K2NaInP2 in Ibam by r2SCAN+rVV10 → square root of the a-axis mean-square displacement of K at 298 K 0.155 Å, r.m.s. amplitude of vibration of potassium parallel to the b axis at 298 K 0.139 Å, √⟨u_c²⟩ of K at 298 K 0.170 Å, square root of the a-axis mean-square displacement of Na at 298 K 0.116 Å, r.m.s. amplitude of vibration of sodium parallel to the b axis at 298 K 0.149 Å, √⟨u_c²⟩ of Na at 298 K 0.127 Å
gamma-selenium dioxide by r2SCAN+rVV10 → square root of the a-axis mean-square displacement of Se at 298 K 0.106 Å, r.m.s. amplitude of vibration of selenium parallel to the b axis at 298 K 0.110 Å, √⟨u_c²⟩ of Se at 298 K 0.109 Å, square root of the a-axis mean-square displacement of O at 298 K 0.129 Å, r.m.s. amplitude of vibration of oxygen parallel to the b axis at 298 K 0.137 Å, √⟨u_c²⟩ of O at 298 K 0.135 Å
HfTi3N4 in Cmmm by DFT-r2SCAN → square root of the a-axis mean-square displacement of Hf at 298 K 0.050 Å, r.m.s. amplitude of vibration of hafnium parallel to the b axis at 298 K 0.054 Å, √⟨u_c²⟩ of Hf at 298 K 0.046 Å, square root of the a-axis mean-square displacement of Ti at 298 K 0.062 Å, r.m.s. amplitude of vibration of titanium parallel to the b axis at 298 K 0.063 Å, √⟨u_c²⟩ of Ti at 298 K 0.063 Å
Ba₇GeB₆O₁₈ in R-3, no. 148 by DFT-r2SCAN → √⟨u_c²⟩ of Ba at 298 K 0.102 Å, Ba RMS displacement ⊥ c at 298 K 0.099 Å, √⟨u_c²⟩ of Ge at 298 K 0.068 Å, Ge RMS displacement ⊥ c at 298 K 0.075 Å, √⟨u_c²⟩ of B at 298 K 0.084 Å, B RMS displacement ⊥ c at 298 K 0.089 Å
Sc9Ni5Ge8 in Immm by DFT-r2SCAN → square root of the a-axis mean-square displacement of Ge at 298 K 0.074 Å, r.m.s. amplitude of vibration of germanium parallel to the b axis at 298 K 0.078 Å, √⟨u_c²⟩ of Ge at 298 K 0.078 Å
LuO₂H₂Cl in Pnma, no. 62 by r2SCAN+rVV10 → square root of the a-axis mean-square displacement of Lu at 298 K 0.090 Å, r.m.s. amplitude of vibration of lutetium parallel to the b axis at 298 K 0.064 Å, √⟨u_c²⟩ of Lu at 298 K 0.072 Å, square root of the a-axis mean-square displacement of O at 298 K 0.088 Å, r.m.s. amplitude of vibration of oxygen parallel to the b axis at 298 K 0.086 Å, √⟨u_c²⟩ of O at 298 K 0.082 Å
Nb4NiP in P4/mcc by DFT-r2SCAN → √⟨u_c²⟩ of Nb at 298 K 0.065 Å, Nb RMS displacement ⊥ c at 298 K 0.061 Å, √⟨u_c²⟩ of Ni at 298 K 0.058 Å, Ni RMS displacement ⊥ c at 298 K 0.062 Å, √⟨u_c²⟩ of P at 298 K 0.066 Å, P RMS displacement ⊥ c at 298 K 0.064 Å
Li₂WO₆Te in P2₁/c, no. 14 by DFT-r2SCAN → square root of the a-axis mean-square displacement of Te at 298 K 0.073 Å, r.m.s. amplitude of vibration of tellurium parallel to the b axis at 298 K 0.084 Å, √⟨u_c²⟩ of Te at 298 K 0.080 Å, square root of the a-axis mean-square displacement of O at 298 K 0.098 Å, r.m.s. amplitude of vibration of oxygen parallel to the b axis at 298 K 0.105 Å, √⟨u_c²⟩ of O at 298 K 0.102 Å